[r2SCAN on r2SCAN+rVV10 geometries] slab model of the tetragonal Hf0.5Zr0.5O2 (001) surface (P42/nmc, free-standing, 6 cation layers), indexed on a 3.6 × 3.6 × 5.2 Å cell, Hf and Zr in alternate planes, with 1 × (O replaced by 2 F) on each face per 26 Å² cell (remark: not checked against measurements; the film left that phase as it relaxed, and what it became depends on the search): area-normalized excess energy ΔE/2A (average of both faces, relative to the crystal and free HF and H2O at 0 K) = -0.381 J m-2, total energy referenced to the monoclinic (P21/c) bulk crystal and isolated HF and H2O at T = 0 K = 12.2 meV per cation, E(products) − E(reactants) per O replaced by 2 F when the clean slab reacts with HF and liberates H2O = -2.892 eV, magnitude of the vacuum potential step across the slab = 0.00 eV